Calculated properties

Compound & Space group & System & Theory & Result \\
\hline
Ga3AlPAs3 & P3m1 & +1% biaxial strain in the (0001) plane & DFT-PBEsol & calculated minimum vertical band gap 0.688 eV \\
MgCd₂S₃ & P3̄m1, #164 & -1% (0001) biaxial strain & DFT (LDA) & volume per atom 18.3 A^3/atom \\